{"formula": "Ca2MgAgN", "sg": "P4/mmm", "xc": "DFT-r2SCAN", "colour CIELAB (L*)": 60, "colour CIELAB (a*)": -6, "colour CIELAB (b*)": -16, "colour CIELAB (C*)": 17}
{"formula": "ZnGa6Sn2", "sg": "C2/m", "xc": "DFT-r2SCAN", "colour CIELAB (L*)": 91, "colour CIELAB (a*)": 1, "colour CIELAB (b*)": 0.00, "colour CIELAB (C*)": 1}